First-principles data

orthorhombic MnZnSnSe4 (Imma), Al on the Zn site, site fraction 1/4 | HSE06 hybrid DFT | net spin magnetic moment per cell: 19.51 Bohr magnetons | maximum atom-resolved spin moment: 4.558 Bohr magnetons
Ca2Ge3O8 (C2/m), (110) surface, 10.3 Å film | r2SCAN+D3(BJ)-ATM | electron affinity: 3.09 eV
orthorhombic BaZnO2 (barium zincate) (Pnma), (100) slab, 11.9 Å thick | HSE06 hybrid DFT | mean NN distance: 2.064 angstrom | distance between the top and bottom atomic planes of the slab: 10.81 angstrom | shortest nearest-neighbor distance: 1.807 angstrom
hexagonal BaAuO2 (P6_3/mmc), (11-20) slab, 4.2 Å thick | r2SCAN+D3(BJ) | electron work function: 4.79 eV
rhombohedral Li2BaCd2Ge2 (R-3m), In on the Ge site, site fraction 1/8 | r2SCAN meta-GGA | lattice parameter along the a axis: 4.625 angstrom | c-axis length: 26.41 angstrom | average distance from the dopant site to its 10 nearest neighbors: 3.133 angstrom | change in average atomic volume: 1.817 %
trigonal CoAuCu4Sn6 (P-3m1) | r2SCAN meta-GGA | average volume per atom: 18.9 Å3/atom
trigonal RuRhCoAl3 (P3m1), (11-20) slab, 6.2 Å thick | DFT (PBEsol) | electron work function: 4.83 eV
Ag2NiGaF8 (Cmmm), (010) surface, 11.1 Å film | r2SCAN meta-GGA | electron work function: 7.34 eV
antifluorite dimagnesium carbide, Se on the C site, site fraction 1/16 | r2SCAN meta-GGA | ΔE_sub: 0.03 eV
monoclinic NiNb2S6 (C2/m), neutral interstitial Nb, relative to the pure elements, supercell of 27 atoms | DFT-LDA (remark: doubtful: it includes the strain energy of another functional's geometry) | formation energy E_f: -1.41 eV
cubic MgS (magnesium sulfide) (I-43m) | DFT (PBEsol) | G_VRH: 9.58 GPa | Young's modulus (Voigt–Reuss–Hill average): 26.75 GPa | elastic stiffness coefficient c11: 46.52 GPa | elastic stiffness coefficient c12: 41.04 GPa | elastic stiffness coefficient c44: 20.60 GPa | ν_VRH: 0.396
orthorhombic TaVWSi6 (Fmm2), (010) slab, 4.0 Å thick | r2SCAN meta-GGA | mean NN distance: 2.455 angstrom | distance between the top and bottom atomic planes of the slab: 2.446 angstrom | shortest nearest-neighbor distance: 2.404 angstrom
tetragonal Ba2Fe2OS2F2 (I4/mmm) | r2SCAN+rVV10 | average DOS within approximately ±0.4 eV of the Fermi level: 0.256 states/eV per atom | degree of spin polarisation around EF: -90.58 % | maximum atom-resolved spin moment: 3.463 Bohr magnetons
orthorhombic Cd2HgTe3 (Pmn2_1), (100) slab, 6.9 Å thick | HISS | electron affinity: 3.64 eV
trigonal Ba2Ag (P31m), neutral Ag vacancy (site 1 of 2), 27-atom simulation cell, Ba-rich chemical potentials | PET-MAD-S 1.6 (machine-learned potential) | formation energy E_f: 0.61 eV
tetragonal In2AlTe4 (I-42m) | DFT (PBEsol) | average volume per atom: 33.9 Å3/atom
cubic NbMo (Fd-3m), (110) slab, 9.0 Å thick | HSE06 hybrid DFT | computed energy gap: 0.00 eV
hexagonal CaPtGa (P-6m2), (11-20) slab, 4.3 Å thick | PET-MAD-S 1.6 (machine-learned potential) | specific surface energy: 1.03 J m⁻²
orthorhombic La3Cu (Imm2), (100) slab, 9.0 Å thick | WC | average DOS within approximately ±0.2 eV of the Fermi level: 1.327 states/eV per atom
PtNi2Si3 (R3m), neutral Si vacancy (site 1 of 3), 24-atom cell, from the pure elements | PET-OMat-S (machine-learned potential) | formation energy E_f: 2.24 eV
triclinic IrRh2Al8 (P1), neutral Al vacancy (site 4 of 8), calculated in a cell of 33 atoms | r2SCAN meta-GGA | average DOS within approximately ±0.4 eV of the Fermi level: 0.324 states/eV per atom
trigonal ZrTiSn (P31m), neutral antisite Ti on the Zr sublattice, relative to the pure elements, supercell of 27 atoms | HSE06 hybrid DFT (remark: doubtful: it includes the strain energy of another functional's geometry) | formation energy E_f: 0.85 eV
TaNbWMo (P4mm), (110) surface, 9.0 Å film | HSE06 hybrid DFT | computed energy gap: 0.00 eV
monoclinic ZnN6 (C2) | PBEsol+D3(BJ) (remark: doubtful: it includes the strain energy of another functional's geometry) | formation energy per atom: 0.29 eV per atom; vs expt.: ZnN6 (phase not stated): formation enthalpy 50.8 kcal/mol
cubic AmO2 (americium dioxide) (Fm-3m), P on the O site, site fraction 1/16 | DFT-LDA | net spin magnetic moment per cell: 39 Bohr magnetons | maximum atom-resolved spin moment: 5.005 Bohr magnetons
Sr4IrO6 (R-3c) | MS1 | computed widest gap in the density of states around EF: 2.512 eV | computed highest occupied to lowest unoccupied eigenvalue gap: 0.000 eV
cubic Sc6MgZnO2 (Fm-3m) | HSE06 hybrid DFT | formation energy per atom: -1.35 eV per atom
AgZnCdGaTe4 (Pm) | DFT (PBEsol) | formation energy per atom: -0.26 eV per atom
tetragonal Hf3FePt12 (P4/mmm), neutral antisite Pt on the Hf sublattice (site 1 of 2), calculated in a cell of 32 atoms | r2SCAN meta-GGA | average DOS within approximately ±0.4 eV of the Fermi level: 0.618 states/eV per atom | degree of spin polarisation around EF: -14.84 % | maximum atom-resolved spin moment: 3.704 Bohr magnetons
MoRu2Ni, (100) film, about 8 Å thick ({11-20} on the underlying hexagonal axes) | HSE06 hybrid DFT | electron work function: 4.37 eV
pyrite-type zinc peroxide | DFT (PBEsol) | G_VRH: 67.82 GPa | Young's modulus (Voigt–Reuss–Hill average): 178.1 GPa | elastic stiffness coefficient c11: 249.2 GPa | elastic stiffness coefficient c12: 113.6 GPa | elastic stiffness coefficient c44: 67.84 GPa | ν_VRH: 0.313
CdSnZnO3 (P21/m) | r2SCAN+D3(BJ) | lattice parameter along the a axis: 5.036 angstrom | unit-cell parameter b: 4.321 angstrom | c-axis length: 7.507 angstrom